AlKCs2As2 [Pccm, No. 49] by HSE06 -> calculated least direct gap 1.53 eV
HgAgTlTe2 [I-4m2, No. 119] by r2SCAN+rVV10 -> magnetic moment 0.00 μB per atom
CuNaSe [P63/mmc, No. 194] by HSE06+D3, of the electrons alone, at long wavelengths -> refractive index 2.498, birefringence 0.445
TiCaS2 [R-3m, No. 166] by PBEsol (remark: the magnetic order is undecided) -> magnetic moment 0.00 μB per atom
tetragonal SnTiO3 by r2SCAN+rVV10 -> density 5.52 g/cm³, energy above competing phases 90 meV/atom, cohesive energy 5.91 eV/atom
Cs2PbSe2O6 [R-3m, No. 166] by HSE06 -> formation energy -1.25 eV per atom
Si2N2H3Cl13 [P1] by r2SCAN+D4 -> magnetic moment 0.00 μB per atom
MnGa2N3 [Cmc21] by r2SCAN -> largest atomic moment 3.26 μB, magnetisation 0.67 T, size of the spin polarisation at Fermi level 100 %, lead of parallel spins over the best other order 9 meV per magnetic atom
TiCr2O4 [Fd-3m, No. 227] by r2SCAN+U -> formation energy -2.41 eV per atom
ThCoF6 [R-3, No. 148] by r2SCAN+U (remark: the magnetic order is undecided) -> largest atomic moment 2.65 μB, magnetisation 0.27 T, lead of parallel spins over the best other order 0.0 meV per magnetic atom
Mn5Li4O11 [P-1, No. 2] by r2SCAN+U -> formation energy -2.04 eV per atom
ReSi [Pm-3m, No. 221] by PBE -> density 13.34 g/cm³, cohesive energy 6.35 eV/atom, states at Fermi level 0.59 per eV per atom; vs observed: ReSi (FeSi type, P213): density = 13.07 g/cm³
HBO2 [P21, No. 4] by r2SCAN+rVV10 -> magnetic moment 0.00 μB per atom
Tm4Sr3O9 [R3, No. 146] by HSE06 (remark: 4f levels left out) -> calculated least direct gap 5.21 eV
Tl5S2Cl [I4/mcm, No. 140] by r2SCAN+rVV10 -> density 8.41 g/cm³, energy above competing phases 14 meV/atom, cohesive energy 3.01 eV/atom
YLiSe2 [R-3m, No. 166] by r2SCAN -> volume 23.2 Å³ per atom
Mn7Rb4As6 [C2, No. 5] by r2SCAN+rVV10 -> calculated least direct gap 0.63 eV
TlLaS2 [R-3m] by HSEsol -> magnetic moment 0.00 μB per atom
SnCsSb [P63mc, No. 186] by HSEsol -> formation energy -0.39 eV per atom
CsBrF2 [R-3m, No. 166] by r2SCAN+rVV10 -> bulk modulus 24 GPa
Tl2WO4 [P-3m1] by r2SCAN+rVV10 -> volume 19.2 Å³ per atom
Fe2P2O7 [C2/c, No. 15] by r2SCAN+U -> magnetic moment 0.00 μB per atom
P2Br2Cl5 [R3, No. 146] by r2SCAN+D4 -> calculated least direct gap 2.73 eV
LiAsO3 [R3c, No. 161], non-spin-polarized by r2SCAN -> calculated least direct gap 2.43 eV
ZnMn3Ba2As4 [C222, No. 21] by r2SCAN -> density 5.71 g/cm³, energy above competing phases 18 meV/atom, cohesive energy 3.61 eV/atom
ReO5P [C2/c, No. 15] by r2SCAN -> density 5.87 g/cm³, energy above competing phases 22 meV/atom, cohesive energy 5.57 eV/atom
Cu2AgAcRa2O7 [Pmmm, No. 47], compare: unasked by RPBE -> volume in RPBE 16.15 Å³ per atom, formation energy in RPBE -1.474 eV per atom, largest moment on an atom in RPBE 0.00 μB
MgNaSb [P4/nmm, No. 129] by r2SCAN -> magnetic moment 0.00 μB per atom
Tm(OH)3 [Cc] by optB86b-vdW -> formation energy -2.04 eV per atom
BaO2C2N2 [P21/m, No. 11] by PBE -> formation energy -1.16 eV per atom
AgY2Li2 [P4/nmm, No. 129] by PBE -> volume 23.8 Å³ per atom
Li6Tc4O17 [R-3] by r2SCAN -> Bader charge of O -0.94 e